Computed values

Within r²SCAN, the point defect Ga_Al in double perovskite Sr2AlTaO6 in Fm-3m (substitution level 1/4) is found to have an energy of substitution of 3.31 eV. Within HSE06, the point defect Mg_Zn (4-fold site) in ThZn4 in I4/mmm (substitution level 1/20) is found to have an energy of substitution of 0.42 eV. Within MACE-MPA-0 (machine-learned potential), the point defect As_P in RbPS3 in Immm (substitution level 1/8) is found to have an energy of substitution of 1.12 eV. Vanadium substituting for Mo in CaMoO4 in I41/amd (substitution level 1/6) was studied in GGA-PBEsol, where its energy of substitution equals 1.09 eV. The point defect Pd_Cu in YScAgCu in P4mm (substitution level 1/8) was studied in r²SCAN+SOC (remark: doubtful: it includes the strain energy of another functional's geometry), where its energy of substitution equals -1.31 eV. Within r²SCAN, the point defect Cu_Mn in Na2MnTiS4 in P2/m (substitution level 1/4) is found to have an energy of substitution of 2.18 eV. Within HSE06, the point defect Cu_Pt in PtZn3 in Pm-3m (substitution level 1/8) (remark: doubtful) is found to have an energy of substitution of 1.60 eV. Within HSE06, the point defect Cu_Au in Mg2AuGa2 in C2/m (substitution level 1/6) (remark: doubtful: it includes the strain energy of another functional's geometry) is found to have an energy of substitution of 0.82 eV. The point defect Rh_Al in delafossite AgAlO2 in R-3m (substitution level 1/13) was studied in HSE06 (remark: doubtful: it includes the strain energy of another functional's geometry), where its energy of substitution equals 5.28 eV. Within LDA, Br substituting for S (next to 1 Zn) in Zn2In2S5 in R3m (1 in 20) (remark: doubtful: it includes the strain energy of another functional's geometry) is found to have an energy of substitution of 0.34 eV. Within PET-MAD-S 1.6 (machine-learned potential), the point defect Au_Pt (site 1 of 4) in RuPt9Pd2 in P4/mmm (substitution level 1/18) is found to have an energy of substitution of 0.55 eV. Within LDA, the point defect Sb_N (site 3 of 3) in In3Ga2N5 in Imm2 (substitution level 1/15) (remark: doubtful: it includes the strain energy of another functional's geometry) is found to have an energy of substitution of 3.84 eV. Within r²SCAN, Si substituting for Ge (site 1 of 3) in La2Pd3AgGe4 in C222 (1 in 12) is found to have an energy of substitution of -0.12 eV. The point defect Ni_Al in Ag7Al in P4/mmm (substitution level 1/4) was studied in r²SCAN+rVV10 (remark: doubtful), where its energy of substitution equals 0.89 eV. The point defect Mo_Ru in B2 VRu in Pm-3m (substitution level 1/16) was studied in optB88-vdW (remark: doubtful: it includes the strain energy of another functional's geometry), where its energy of substitution equals -0.54 eV. The point defect Co_Ni (next to 6 Ir, 2 Ni and 4 Zr) in Zr2Ir3Ni3 in Pmmm (substitution level 1/12) was studied in r²SCAN, where its energy of substitution equals 0.57 eV.